DFT results

With TASK, we obtain for VRuBi in No. 216 a mean electron effective mass of 0.58 m_e.

Calculations on Zr₃PtS₄Se₄ in No. 156 with rVV10 yield a mean electron effective mass of 0.52 m_e.

With LDA, we obtain for BaMgC2O6 in R-3 a mean electron effective mass of 0.95 m_e.

Calculations on SrYNO in P4/mmm with BLYP yield a mean electron effective mass of 0.27 m_e.

Calculations on Li₃Zr₃PdPt₂Ga₃ in No. 44 with MS-B86bl (remark: doubtful) yield a mean electron effective mass of 1.55 m_e.

Calculations on Mg₂Cd₂ZnTe₅ in No. 160 with PBEsol+U yield a mean electron effective mass of 0.10 m_e.

Calculations on Ti₂N₂O in No. 139 with r²SCAN (remark: doubtful) yield a mean electron effective mass of 0.32 m_e.

With r²SCAN, we obtain for Ba5SSe4 in Immm (remark: doubtful) a mean electron effective mass of 0.43 m_e.

Calculations on Rb₂CdThSe₄ in No. 10 with GGA-PBEsol yield a mean electron effective mass of 0.24 m_e.

Calculations on BaB2SiS6 in P1 with HLE17 yield a mean electron effective mass of 0.81 m_e.

With GGA-PBEsol, we obtain for AuAsO₄ in No. 82 a mean electron effective mass of 1.81 m_e.

Calculations on LiCa₂AgF₆ in No. 146 with r²SCAN yield a mean electron effective mass of 0.66 m_e.

With TASK, we obtain for TlInSeBr6 in I-4 a mean electron effective mass of 0.68 m_e.

Calculations on TlKHgTe in No. 216 with GGA-PBEsol yield a mean electron effective mass of 0.28 m_e.

With GGA-PBEsol, we obtain for BaMg₂AsBi in No. 156 a mean electron effective mass of 0.09 m_e.

With MS2, we obtain for Y₂GeBr₂ in No. 166 (remark: doubtful: the gap is so narrow that the bands may be inverted) a mean electron effective mass of 0.30 m_e.